compound, symmetry, system, theory, remark, result
LuBiAl2O6, P4/mmm, -, SevenNet-0 (machine-learned potential), -, minimum optical phonon frequency ω_min at the Γ point (imaginary modes negative) -155.8 1/cm
rutile SnO2, P42/mnm, (001) in-plane biaxial strain of +1%, PBE+D3(BJ), -, energy difference ΔE with respect to the unstrained lattice 2.128 meV atom⁻¹; ⟨σ∥⟩ (tension positive) 2.774 GPa
PbSi5N8, Pm, -, MACE-MPA-0 (machine-learned potential), -, incompressibility 147 GPa
SnSe, -, ultrathin sheet, HSE06, -, computed lowest direct bandgap 1.192 eV
Pb2ZrSnO6, Pmm2, -, PET-OMAD-S (machine-learned potential), -, mean atomic volume 14.1 A^3/atom
CuO, -, ultrathin sheet, MACE-MPA-0 (machine-learned potential), without LO-TO splitting, maximum zone-center phonon frequency (no LO-TO splitting) 472 1/cm
SnSi3C2Ge2, Pm, at 20 GPa, r2SCAN, -, largest C–ligand distance in the first coordination shell 1.901 Å; ΔV/V -12.88 %
InGaSSe, -, sheet, WC, -, minimum optical phonon frequency ω_min at the Γ point (imaginary modes negative) 45.04 1/cm